formula	case	functional	remark	result
Hf(HBr)NBr2* → HfNBr2* + HBr* on Hf/N-terminated HfN(100)	-	RPBE//rev-vdW-DF2	freeing the products takes more than this barrier; a reactant or product has no intact minimum	activation barrier relative to the adsorbed reactant 0.01 eV
reaction Rh(EtCp)(cod)* → Rh(EtCp)* + cod* on Rh(211) precovered with 7.9 O per nm²	1.78 nm² cell, cod: 1,5-cyclooctadiene	rev-vdW-DF2	this method missed its lab check on clean surfaces' barriers; the layer rearranges into a higher form than its reference, and a lower one may exist; DFT didn't follow the whole path	activation barrier relative to the adsorbed reactant 1.72 eV; energy of the activated complex relative to the reactant in the gas phase 0.17 eV
the reaction Ir(Cp)* → Ir* + (Cp)* on Ir(111) precovered with 3.9 N per nm²	1.03 nm² cell	rev-vdW-DF2	this method missed its lab check on clean surfaces' barriers; DFT didn't follow the whole path	activation barrier relative to the adsorbed reactant 1.66 eV; reverse activation energy relative to the separately adsorbed products 0.42 eV; transition-state energy relative to that on the clean surface, both referenced to the gas phase 0.62 eV
C2H5(ads) → CH3(ads) + CH2(ads) on Mo/Si-terminated t-MoSi2(110)	-	optB88-vdW//rev-vdW-DF2	the same calculation in rev-vdW-DF2 missed its lab check	activation barrier relative to the adsorbed reactant 1.50 eV
adsorbed CH3OH splitting into adsorbed CH3 and OH on Ru(10-15) predosed with 1.8 PhEt per nm²	1.69 nm² cell, PhEt: ethylbenzene	r2SCAN+rVV10//rev-vdW-DF2	the same calculation in rev-vdW-DF2 missed its lab check on clean surfaces' barriers; only an estimate, as no saddle converged	activation barrier relative to the adsorbed reactant 1.65 eV; reverse activation energy relative to the separately adsorbed products 3.19 eV; energy of the activated complex relative to the reactant in the gas phase 0.87 eV
reaction Ti(cyclo[CCHCHCHCH])(CH3)2(Cp)* → Ti(CH3)2(Cp)* + cyclo[CCHCHCHCH]* on Si/Ti-terminated Ti5Si3(0001)	-	RPBE//rev-vdW-DF2	the program warned about an electronic state; an adsorbate's ring lies on the surface, and has nearly left its metal	activation barrier relative to the adsorbed reactant 1.15 eV
the reaction HCO* → CH* + O* on Si/Ti-terminated C54-TiSi2(131) (axes a < b < c)	-	optB88-vdW//rev-vdW-DF2	the same calculation in rev-vdW-DF2 missed its lab check	activation barrier relative to the adsorbed reactant 0.83 eV
reaction RuCl2(CO)3* → RuCl2(CO)2* + CO* on Ru/Si-terminated CsCl-type RuSi(110) precovered with 4.1 I per nm²	slab cell with a surface area of 0.97 nm²	r2SCAN+rVV10//rev-vdW-DF2	the same calculation in rev-vdW-DF2 missed its lab check on clean surfaces' barriers	activation barrier relative to the adsorbed reactant 1.73 eV; energy of the activated complex relative to the reactant in the gas phase -0.23 eV
the reaction TiBr4* → TiBr3* + Br* on Al-terminated γ-TiAl(110) precovered with 8.8 CH3 per nm²	1.37 nm² cell	rev-vdW-DF2	this method missed its lab check on clean surfaces' barriers; the surface itself rearranges; the layer rearranges into a lower form than its reference; counts from the reactant's rearranged layer; the top may be too high, as its layer is in a higher form than the reactant's; the search may have missed a lower arrangement of the layer; may include a further rebuilding of the surface; the layer is metastable; only an estimate, as no saddle converged	activation barrier relative to the adsorbed reactant 0.98 eV
Si2Cl6* → 2 SiCl3* over I-covered, Si-terminated NbSi2(10-12) at an I density of 5.2 nm⁻²	slab cell with a surface area of 1.53 nm²	optB88-vdW//rev-vdW-DF2	the same calculation in rev-vdW-DF2 missed its lab check on clean surfaces' barriers; only an estimate, as no saddle converged	activation barrier relative to the adsorbed reactant 1.76 eV; energy of the activated complex relative to the reactant in the gas phase 0.98 eV
the reaction CHCHCCCH* → C2H2* + CHCC* on Co/Si-terminated CoSi2(110)	-	r2SCAN+rVV10//rev-vdW-DF2	the same calculation in rev-vdW-DF2 missed its lab check; the surface itself rearranges	activation barrier relative to the adsorbed reactant 1.37 eV
SiH3N(CH3)2* → N(CH3)2* + SiH3* on tetragonal WSi2(112) (Si-terminated) with 6.4 Br/nm² preadsorbed	slab cell with a surface area of 1.24 nm²	r2SCAN+rVV10//rev-vdW-DF2	the same calculation in rev-vdW-DF2 missed its lab check on clean surfaces' barriers; the surface itself rearranges; the layer has a lower arrangement that the search missed	activation barrier relative to the adsorbed reactant 1.77 eV
dissociation of adsorbed CH3CHI into adsorbed CH2CHI and H on Cu(111)	-	r2SCAN+rVV10//rev-vdW-DF2	the same calculation in rev-vdW-DF2 missed its lab check; only an estimate, as no saddle converged; further bonds break past the saddle	activation barrier relative to the adsorbed reactant 1.36 eV
Al(CH3)Cl* → AlCl* + CH3* on the Al/Cu-terminated θ-CuAl2(101) surface	-	RPBE//rev-vdW-DF2	-	activation barrier relative to the adsorbed reactant 0.63 eV
the reaction SiH3Cl* → SiH3* + Cl* on Si-terminated MnP-type RhSi(011) (axes b < a < c) precovered with 4.4 PF3 per nm²	1.58 nm² cell	optB88-vdW//rev-vdW-DF2	the same calculation in rev-vdW-DF2 missed its lab check on clean surfaces' barriers; an adsorbed state may be short-lived	activation barrier relative to the adsorbed reactant 1.41 eV
dissociation of Mo(NH)(PF3)4* into Mo(PF3)4* and NH* on Mo/N-terminated β-Mo2N(001)	-	r2SCAN+rVV10//rev-vdW-DF2	the same calculation in rev-vdW-DF2 missed its lab check; a bond is so stretched that an adsorbate may be little more than its pieces; further bonds break past the saddle	activation barrier relative to the adsorbed reactant 0.51 eV